DFT results

According to r²SCAN+rVV10, Cs3La2PuTe6 (C2/m, no. 12) has a net moment of 0.4 μB/atom.